Simulation summary

2H-MoS2 [P63/mmc], C_S–Re_Mo, 2H polytype, at the measured lattice, charge -1, Cs symmetry, local vibrational mode: the 3rd highest of 3
functional: DFT (r2SCAN)
proportion of the vibrational mode's kinetic energy localised on the carbon of the defect: 0.90
higher of the kinetic energy distribution (KED) fractions for the 2 molybdenum atoms 2.05 Å from the defect's carbon: 0.02
kinetic energy fraction of the mode localized on the smaller contributor of the 2 Mo neighbors at 2.05 Å from the defect C: 0.02
tilt of the defect C atom's oscillation direction away from the c-axis: 34 degrees

sphalerite-type ZnS with Ca occupying 16.7% of the cation sublattice, zero stress, one Zn40Ca8S48 special quasirandom structure (SQS)
functional: DFT (LDA)
remark: not checked against measurements
ΔE vs. wurtzite (B4): 7.9 meV per formula unit

Nb in place of one Ta atom 2.2 Å below the Ta(110) surface
functional: BEEF-vdW on rescaled rev-vdW-DF2 geometries
remark: the same calculation in rev-vdW-DF2 missed its lab check on pure metals
Nb-for-Ta substitution energy vs. solid niobium and tantalum: 0.01 eV
segregation energy E_seg with respect to the same type of site at a depth of 4.6 Å (negative if this site is favoured): 0.01 eV

Ge dangling bond backed by Ge_2O, with added SH, in the interface region of HfO2 on a Ge(001) substrate, at a depth of 0.3 Å in Ge, measured from interface 2 between its lower (001) face and HfO2
functional: hybrid DFT (HSE06)
remark: one site in one model; the site was built around H, so may be tight; a lower structure may be missing; a nearby site is lower; a lower state of another sort isn't counted; not checked against measurements
passivation reaction energy (negative if exothermic) exchanging atoms with orthorhombic S8 and H2 molecules (Fermi level at mid-gap of Ge): 0.19 eV
ΔE_rxn for passivation (H2S in, 1/2 H2 out, E_F at Ge midgap, neg. = exothermic): 0.62 eV

ZnF2(110) with a single ZnF2 unit added, ligand transfer F* + HCl → Cl* + HF, which hands Cl to the added Zn atom (originally bonded to 5 F), 1.65 nm² supercell
functional: ωB97M-V//r²SCAN+rVV10
remark: r2SCAN+rVV10 missed its lab check on barriers; a more strongly bound state lies off this path; the product has a lower form
overall barrier including desorption (largest rise from any state to a later one): 0.76 eV

the reaction CHNH2* → CNH2* + H* on Al/Cu-terminated η2-CuAl(001) (axes b < c < a)
functional: rev-vdW-DF2
d(C–H) at the transition state for the bond being cleaved: 1.74 Å
abs(ν_imag) at the TS, rigid slab: 722 cm^-1
net Bader charge on the adsorbate in the activated complex: -1.43 e
zero-point energy contribution to the forward activation barrier: -0.20 eV

the reaction CH3CH(CH3)OH* → CH3CH(CH2)OH* + H* on Ru(0001) precovered with 1.3 dmbd per nm², 1.59 nm² cell, dmbd: 2,3-dimethylbutadiene
functional: harmonic transition-state theory on RPBE//rev-vdW-DF2
remark: any barrier to entering the layer is left out; may be too fast, as any rise to the separated fragments isn't counted
log10 of the reactive sticking probability at 300 °C, assuming no blocking by the layer: -14.7

gas-phase formation of RuClF4 and Al(CH3)2F from RuF5 and Al(CH3)2Cl via ligand exchange
functional: ωB97X-D3(BJ)
length of the first reactant's ruthenium–fluorine bond undergoing reaction: 1.83 Å
Mayer bond order (MBO) of the reactive Ru–F bond in the first reactant: 0.89
Hirshfeld charge of Ru in the first reactant: 1.02 e
internuclear distance of the reacting Al–Cl bond in the second reactant: 2.11 Å
Mayer bond order of the reacting Al-Cl bond in the second reactant: 1.14
q_Hirshfeld(Al) in reactant 2: 0.58 e